Simulation summary

formula; space group; case; functional; calculated minimum vertical band gap [eV]
orthorhombic Ag2 S3; Fdd2; (100) face, t_film = 12.0 Å; r²SCAN+D4; 1.239
monoclinic Bi1 Br1 Ca1 S2; C2/m; (110) face, t_film = 7.7 Å; HSE12s; 3.052
orthorhombic Al2 As3 Ga1; Cmc21; (010) face, t_film = 10.4 Å; PBEsol+D3(BJ); 1.463
orthorhombic I5 Na4 Tl1; Immm; -; HSEsol; 3.752